When Ba2InRuO6 (Fm-3m) is calculated with r²SCAN, the incompressibility is 156 GPa.
When Nb10Ge6N (P-31m, #162) is calculated with r²SCAN, the incompressibility is 198 GPa.
When Zr6NiSi2 (P-62m, #189) is calculated with r²SCAN, the incompressibility is 127 GPa.
We ran r2SCAN+U on Co2B2O5 (P-1) and found that its incompressibility is 141 GPa.
We ran r²SCAN on NASICON-type AgZr2(PO4)3 and found that its incompressibility is 118 GPa.
When ZrPd3Zn2 (P4/mmm, #123) is calculated with r²SCAN, the incompressibility is 154 GPa.
We ran r²SCAN on Ca6N3H2Br (P-3m1, #164) and found that its incompressibility is 57 GPa.
When Rh2ZrSi (Cmcm) is calculated with r²SCAN, the incompressibility is 211 GPa.
We ran r²SCAN on ZnTi4N3 (P63/mmc, #194) and found that its incompressibility is 201 GPa.
We ran r²SCAN on CdVO3Cl (Pnma, #62) and found that its incompressibility is 48 GPa.
When HoPtIn (P-62m, #189) is calculated with r²SCAN, the incompressibility is 113 GPa.
We ran r2SCAN+rVV10 on C5H6Br2S5 (P-1) and found that its incompressibility is 10 GPa.
We ran r²SCAN on HfH2Se (R3m, #160) and found that its incompressibility is 114 GPa.
We ran r²SCAN on Fe8Co2Ge (C2/m) and found that its incompressibility is 169 GPa.
When TiV2Mo3B4 (Amm2, #38) is calculated with r²SCAN, the incompressibility is 285 GPa.
When HfNCl (R-3m) is calculated with r2SCAN+rVV10, the incompressibility is 58 GPa.
We ran r²SCAN on Ti6NiSb2 (P-62m, #189) and found that its incompressibility is 122 GPa.
When Ba2Ta6O15(SeO3)2 (C2/m, #12) is calculated with r²SCAN, the incompressibility is 140 GPa.
When calcium-ferrite-type CaGa2O4 is calculated with r²SCAN, the incompressibility is 190 GPa.
We ran r²SCAN on SmMn4Al8 (I4/mmm, #139) and found that its incompressibility is 94 GPa.
When LaTa2O5N (P21, #4) is calculated with r²SCAN, the incompressibility is 178 GPa.
We ran r2SCAN+rVV10 on GeVSe3 (P21/m) and found that its incompressibility is 40 GPa.
We ran r²SCAN on MgB (R-3m, #166) and found that its incompressibility is 95 GPa.
We ran r²SCAN on Ca2Ni2In (Immm) and found that its incompressibility is 63 GPa.
When AgGaSeS (I212121, #24) is calculated with r²SCAN, the incompressibility is 61 GPa.
When Y2Ir2Al3 (C2/m, #12) is calculated with r²SCAN, the incompressibility is 117 GPa.
When Cs2CdCr4O14·2H2O (P-1) is calculated with r²SCAN, the incompressibility is 23 GPa.
When TaNiAu2 (P4mm) is calculated with r²SCAN, the incompressibility is 181 GPa.
When K4BaGe3O9 (C2, #5) is calculated with r²SCAN, the incompressibility is 50 GPa.
When Pd4Al (P213, #198) is calculated with r²SCAN, the incompressibility is 177 GPa.
We ran r²SCAN on Ga2TiO5 (P21) and found that its incompressibility is 199 GPa.
We ran r²SCAN on Sc4Ag3Au2 (P-3m1, #164) and found that its incompressibility is 93 GPa.